First-principles data

## zirconium monocarbide (ZrC), thin film exposing the (001) face, thickness ≈ 9 Å, V substituted for the outermost Zr
revPBE results
electronic DOS in a window of about ±0.2 eV centered on the Fermi energy: 0.325 states/eV per atom

## rock salt titanium mononitride (Fm-3m), (110) face, 8.9 Å thick
WC results
electronic DOS in a window of about ±0.2 eV centered on the Fermi energy: 0.366 states/eV per atom